First-principles data

Crystal  Space group  Case  Theory  e²qQ/h of ²⁷Al [MHz]  ∫(ρ↑ − ρ↓) dV over the atom's Voronoi cell [electrons]
α-Al2O3  R-3c  Ru on Al's site, charge +1, spin 1, about C1 symmetry, nucleus: Al with 6 O at 1.83 to 2.00 Å, 2.85 Å from the atom with the most spin  PBEsol on HSE06 geometries  -2.28  0.003
wurtzite AlN  P6<sub>3</sub>mc  scandium dopant on an aluminum site adjacent to a zirconium dopant on an aluminum site, charge -1, spin 1, about Cs symmetry, nucleus: Al with 4 N at 1.84 to 1.90 Å, 3.19 Å from the atom with the most spin, mean of 2 alike  r²SCAN on HSE06 geometries  -2.91  0.006